## La4Pt3Sn [Pmm2]
r2SCAN meta-GGA results
electronic DOS at the Fermi energy: 0.60 per eV per atom

## tetragonal Y3Pd2In [P4/mmm]
r2SCAN meta-GGA results
ε_2 at 0.5 eV excluding the intraband (Drude) term: 33
ε_2 at 0.75 eV excluding the intraband (Drude) term: 34
ε_2 at 1 eV excluding the intraband (Drude) term: 21
ε_2 at 1.25 eV excluding the intraband (Drude) term: 17
ε_2 at 1.5 eV excluding the intraband (Drude) term: 14
ε_2 at 2 eV excluding the intraband (Drude) term: 14